Calculated properties

HSE06 run on orthorhombic cesium sulfate, v_O defect, direct coordinates 0.44 0.25 0.59, Wyckoff symbol 4c (remark: further charges may be stable; From another starting structure this defect rearranged the whole cell, so a lower form exists, its energies are upper limits, and its levels may be wrong) finished: transition level above valence band (+1/0) = 1.87 eV, transition level below conduction band (+1/0) = 5.15 eV